## gamma-HAlO2 (space group Cmc21, orthorhombic), Si substituting for Al, doped with 12.5% silicon and biaxially strained by +0.8% in the (010) plane
PBE+D3(BJ) results
lattice parameter a: 2.898 Å
cell parameter along the b axis: 12.29 Å
lattice parameter c: 3.750 Å
mean dopant–neighbour distance over the 6 closest atoms: 1.844 Å
volumetric strain based on volume per atom: 3.119 %

## CuAu-ordered GaP0.5As0.5, N substituting for P, 25% N substitution
PBEsol results
theoretical energy gap between occupied and unoccupied states: 0.000 eV

## FeNi3S4, isolated sheet
r²SCAN results
remark: doubtful: it includes the strain energy of another functional's geometry
alloy formation energy referenced to the corresponding FeS and NiS sheets: -94.02 meV atom⁻¹

## rock-salt InN (space group Fm-3m), (001) surface, 20.9 Å film
LDA results
remark: doubtful
electronic density of states near the Fermi level (within about 0.2 eV): 0.062 states/eV per atom